Computed values

We ran PBE0-D3(BJ)//ωB97X-D3(BJ) on the gas-phase dissociative ionization e⁻ + InMe(CF3) → In(CF3)⁺ + CH3 + 2 e⁻ (remark: not checked against measurements) and found that its thermochemical threshold energy at 0 K is 8.88 eV.
We ran B2GP-PLYP-D3(BJ)//ωB97X-D3(BJ) on the gas-phase dissociative electron attachment e⁻ + InEt2Cl → InEtCl + C2H5⁻ (remark: not checked against measurements) and found that its thermochemical threshold energy at 0 K is 2.66 eV.